Computed values

Crystal & Symmetry & Case & Theory & Remark & Result & measured \\
\hline
trigonal CdZnTe2 & #156 & copper substituting for zinc (site 3 of 3), 1/9 substitution & PBEsol & doubtful & net spin moment of the cell 0.318 μB; largest spin moment on one atom 0.068 μB & - \\
tetragonal Hf2CrCN2 & #107 & - & PBE & - & density of states within about 0.4 eV of the Fermi level 0.259 states/eV per atom; spin polarisation near the Fermi level 4.93 %; largest spin moment on one atom 2.267 μB & - \\
HgTe (mercuric telluride) & - & (110) thin film, thickness of about 12 Å, with substitution of the outermost Te by Se & PBE & - & ionization energy 5.04 eV & - \\
monoclinic AgCuI2 & #11 & 2D form, layer count 1 & PBE+D3(BJ) & - & ionization energy 5.01 eV & - \\
WMo3Se8 & P-6m2 & neutral Mo-on-Se antisite (site 1 of 4), 36-atom cell, from the pure elements & PET-OMat-S (machine-learned potential) & doubtful: it includes the strain energy of another functional's geometry & formation energy 4.46 eV & - \\
trigonal Cu3InGa2S3Se3 & #157 & - & PBEsol & - & formation energy -0.40 eV/atom & - \\
monoclinic SiO2 (silicon dioxide) & #5 & aluminum substituting for silicon (site 3 of 3), 1/8 substitution & r2SCAN & - & net spin moment of the cell 1 μB; largest spin moment on one atom 0.159 μB & - \\
diamond cubic Si & Fd-3m & (001) surface, 10.9 Å film, hydrogen-capped & PBEsol & - & calculated band gap 1.08 eV & bulk Si (Fd-3m): band gap 1.1 eV (bulk) \\
monoclinic PdNiGe2 & #11 & (010) surface, 7.1 Å slab & PBEsol & - & work function 4.46 eV & - \\
monoclinic Hf3TaSSe7 & #8 & - & PBE+D3(BJ) & - & formation energy -1.22 eV/atom & - \\
monoclinic Fe3Ni2 & #12 & (110) surface, 3.7 Å slab & PBE & - & density of states within about 0.2 eV of the Fermi level 1.027 states/eV per atom; spin polarisation near the Fermi level -67.93 %; largest spin moment on one atom 2.911 μB & - \\
trigonal SiH & #164 & 2D form, layer count 1 & LDA & - & calculated band gap 2.08 eV & - \\
double perovskite Ba2ZnMoO6 & - & (110) surface, 8.7 Å slab & r2SCAN & - & electron affinity 3.80 eV & - \\
trigonal InGaAsSb & #156 & (11-20) surface, 6.5 Å slab & PBEsol & - & ionization energy 5.05 eV & - \\
Cu2HgZn & Pmmm & (110) surface, 4.3 Å film & PBEsol & - & surface energy 1.02 J/m2 & - \\
orthorhombic NbTi3Si4 & #47 & neutral vacancy on the silicon sublattice (site 2 of 2), biaxial ε∥ = -1.2%, (001) plane in the ordered lattice's basis, cell size 32 atoms & PBEsol & - & density of states within about 0.4 eV of the Fermi level 0.637 states/eV per atom & - \\
orthorhombic LiZrNbCu & #25 & (010) surface, 10.9 Å slab & PBE & - & work function 3.89 eV & - \\
W4Te3S5 & - & 2D form & PBEsol & - & mean distance to the nearest neighbour 2.487 Å; height between the outermost atoms 3.479 Å; lattice constant a 6.416 Å; lattice constant b 12.05 Å; mean distance from Te to its 3 nearest neighbours 2.796 Å; mean distance from S to its 3 nearest neighbours 2.414 Å & - \\
PaSb2 & P4/nmm & - & r2SCAN & - & lattice constant a 4.331 Å; lattice constant c 8.766 Å; density 9.586 g/cm³; mean distance to the nearest neighbour 3.127 Å; shortest distance between two atoms 3.062 Å & a = 4.277, c = 8.786 Å (ZrSiS type) \\
trigonal In3GaSe2TeS & #157 & - & PET-OMat-S (machine-learned potential) & doubtful: it includes the strain energy of another functional's geometry & energy of mixing from In3GaSe2S2 and In3GaSe2Te2 in the P3m1 structure -4.212 meV/atom & - \\
monoclinic Cd3Zn2S4Te & #8 & manganese substituting for zinc (next to 1 S and 3 Te), 1/6 substitution & LDA & - & lattice constant a 6.975 Å; lattice constant b 4.026 Å; lattice constant c 16.73 Å; mean distance from the doped site to its 4 nearest neighbours 2.498 Å; change in volume per atom 0.295 % & - \\
monoclinic ScAl5N6 & #12 & - & PBEsol & - & volume 8.8 Å³/atom & - \\
monoclinic In2Ga3As5 & #8 & lead substituting for indium (site 1 of 2), 1/6 substitution & vdW-DF-C09 & - & calculated gap between filled and empty levels 0.000 eV & - \\
monoclinic SnGe3Se4 & #11 & 2D form, layer count 1 & HSE06 & doubtful & electron affinity 3.12 eV & - \\